Computed values

amorphous InGaZnO4, O atom (bonded to 2 In and 2 Zn; 2.82 Å from the defect) at an O vacancy (charge 0; the missing O was bonded to 1 In, 1 Ga and 2 Zn; nearest metals In at 1.7 Å, Zn at 1.9 Å, Zn at 2.1 Å, Ga at 2.6 Å and In at 3.3 Å)
functional: LAK on r²SCAN geometries
remark: such values missed their lab check; a learned potential made the glass
¹⁷O quadrupolar coupling constant C_Q: 3.57 MHz